## Co substituting for Si at the coincidence interface of B20 CoSi(001) with TiN(001), substituting on the most compressed Si site, one antisite atom per 0.77 nm², matched at 4:9 surface cells, rotated by 0°, TiN strained by -2.4% and -2.4%
DFT (r2SCAN) results
remark: not checked against measurements; an idealized interface, with no sites tried inside the TiN; the host has moments that may be an artifact; the interface was relaxed in a higher electronic state
ΔE<sub>seg</sub> from a substitutional site in bulk CoSi (negative = attractive): -0.08 eV

## As substituting for Si at the coincidence interface between O-terminated α-quartz SiO<sub>2</sub>(0001) and B20 CoSi(001), Si-site substitutional solute 1.2 Å off the interface plane, 1 solute per 1.54 nm², 8:7 surface-cell ratio, 0° in-plane rotation, SiO<sub>2</sub> under 2.9% and 1.8% strain
DFT (r2SCAN) results
remark: not checked against measurements; an idealized interface, with no sites tried inside the SiO2; the partner has distorted; the host has moments that may be an artifact; the interface was relaxed in a higher electronic state
ΔE<sub>seg</sub> from a substitutional site in bulk CoSi (negative = attractive): -1.44 eV

## B substituting for Si at the coincidence interface of B20 CoSi(001) with Ta-terminated WC-type TaN(0001), substituting on the most open Si site, one solute atom per 1.54 nm², matched at 8:21 surface cells, rotated by 0°, TaN strained by -0.5% and -1.5%
DFT (r2SCAN) results
remark: not checked against measurements; an idealized interface, with no sites tried inside the TaN; the host has moments that may be an artifact; the interface was relaxed in a higher electronic state
ΔE<sub>seg</sub> from a substitutional site in bulk CoSi (negative = attractive): -0.25 eV